According to r2SCAN, InO<sub>4</sub>V in Pnc2 has a V–O nearest-neighbor distance of 1.70 Å and an In–O nearest-neighbor distance of 2.13 Å.

At the r2SCAN level, CrFeSi in Cmmm shows a distance between nearest chromium atoms of 2.39 Å and a Fe–Si nearest-neighbor distance of 2.39 Å.

At the r2SCAN level, Ca<sub>6</sub>In<sub>5</sub>Zn in Cmmm shows a Ca–Zn nearest-neighbor distance of 3.24 Å and a Ca–In nearest-neighbor distance of 3.27 Å.

According to r2SCAN, RhIrGa2 in P4/mmm has a Rh–Ga nearest-neighbor distance of 2.60 Å and an Ir–Ga nearest-neighbor distance of 2.62 Å.

At the r²SCAN+rVV10 level, C<sub>18</sub>H<sub>4</sub>Cl<sub>4</sub>N<sub>4</sub>S<sub>4</sub> in P-1 shows a C–H nearest-neighbor distance of 1.08 Å, a C–N nearest-neighbor distance of 1.30 Å, a distance between nearest carbon atoms of 1.35 Å, a C–Cl nearest-neighbor distance of 1.72 Å and a C–S nearest-neighbor distance of 1.74 Å.

According to r2SCAN, La3Ag3Zn in C2/m has an Ag–Zn nearest-neighbor distance of 2.63 Å, a distance between nearest silver atoms of 2.85 Å, a La–Ag nearest-neighbor distance of 3.15 Å and a La–Zn nearest-neighbor distance of 3.18 Å.

At the r2SCAN level, Ca3Cu2Ag4 in C2/m shows a Cu–Ag nearest-neighbor distance of 2.58 Å and a Ca–Ag nearest-neighbor distance of 3.07 Å.

At the r²SCAN+rVV10 level, CuPaTe<sub>4</sub>Tl in P2<sub>1</sub>/m shows a Cu–Te nearest-neighbor distance of 2.52 Å, a Pa–Te nearest-neighbor distance of 2.98 Å and a Tl–Te nearest-neighbor distance of 3.37 Å.